Crystal & Space group & Functional & Energy of formation [eV/atom] \\
\hline
Cd3IrO6 & Ia-3 & HSE06 & -0.80 \\
BiWO4 & P2/c & r2SCAN+U & -1.82 \\